{"compound": "rs-AlN with 25 cation% Mg and 8.33 cation% Mo", "system": "zero pressure, one Al₃₂Mg₁₂Mo₄N₄₈ SQS", "method": "PBEsol", "remark": "not checked against measurements", "a-axis lattice constant [Å]": 4.145}
{"compound": "wurtzite ZnO with Ca on 8.33% of the cation sites", "system": "stress-free, one quasi-random Zn44Ca4O48 cell", "method": "LDA", "remark": "not checked against measurements", "a-axis lattice constant [Å]": 3.231, "lattice parameter c [Å]": 5.165}
{"compound": "Ce-alloyed polar Pca2₁ HfO₂ with Ce on 12.5% of cation sites", "system": "(001) film, in-plane biaxial strain 0%, a single quasi-random Hf₂₈Ce₄O₆₄ configuration", "method": "PBEsol", "remark": "not checked against measurements", "a-axis lattice constant [Å]": 5.266, "unit-cell parameter b [Å]": 5.071, "lattice parameter c [Å]": 5.103}
{"compound": "wurtzite AlN with B on 4.17% of the cation sites", "system": "(0001) film at +3% biaxial strain, one quasi-random Al46B2N48 cell", "method": "r2SCAN+rVV10", "remark": "not checked against measurements", "a-axis lattice constant [Å]": 3.175, "lattice parameter c [Å]": 4.849}